First-principles data

Bi2I5Br in #1 / rVV10 / electron effective mass: 0.49 m_0